Simulation summary

Ziman's formula (on r²SCAN's electron-phonon coupling, with PBEsol's spin-orbit correction) gives Hf3ZnO (Cmcm) a rise of the phonon-limited resistivity with temperature at 300 K in r2SCAN, with any correction for spin-orbit coupling of 0.360 % per K.
r²SCAN+rVV10 predicts that a (100) slab of beta-Ti3Au has a surface energy of 2.4 J/m².
Boltzmann equation in r²SCAN, with Na's mass set to 85.5 gives Na2PtO2 (Immm) (temperature: 300, mass of: Na, mass: 85.5) a share of the lattice thermal conductivity that is tunnelling between modes at 300 K by the Boltzmann equation in r2SCAN, with one element's mass changed of 1.16 %, a share of the heat-carrying phonons' scattering that is by four-phonon collisions at 300 K by the Boltzmann equation in r2SCAN, with one element's mass changed of 21.1 %, a free path beyond which half of the heat is carried at 300 K by the Boltzmann equation in r2SCAN, with one element's mass changed of 26.6 nm, a lattice thermal conductivity along a at 300 K by the Boltzmann equation in r2SCAN, with one element's mass changed of 25.51 W/(m K), a lattice thermal conductivity along b at 300 K by the Boltzmann equation in r2SCAN, with one element's mass changed of 6.81 W/(m K) and a lattice thermal conductivity along c at 300 K by the Boltzmann equation in r2SCAN, with one element's mass changed of 5.39 W/(m K).
r²SCAN with the gap of HSE06, with independent particles predicts that scheelite SrWO4 (I41/a) has a highest principal long-wave refractive index of 1.92 and an energy of the single oscillator that stands for its dispersion of 10.0 eV.
DFT (r2SCAN) gives triclinic CaSi2O5 an electronic permittivity by r2SCAN of 3.05.
DFT (r2SCAN) predicts that ZnHfO3 (R3c) has a formation energy of -2.9 eV per atom.
Boltzmann equation in r²SCAN+rVV10 predicts that NaBiGeTe3 (P3m1) has a share of the lattice thermal conductivity that is tunnelling between modes at 300 K by the Boltzmann equation in r2SCAN of 21.52 %, a ratio of the best direction's lattice thermal conductivity to the worst's at 300 K by the Boltzmann equation in r2SCAN of 2.03, a lattice thermal conductivity in its worst direction at 300 K by the Boltzmann equation in r2SCAN of 0.49 W/(m K), a mean width of the phonons, as a share of their frequency, at 300 K by the Boltzmann equation in r2SCAN of 4.87 % and a mean lattice thermal conductivity at 300 K by the Boltzmann equation in r2SCAN of 0.83 W/(m K).
r²SCAN+U predicts that CuGaO3 (C2/m) has a shear modulus of 55 GPa and a Young's modulus of 140 GPa.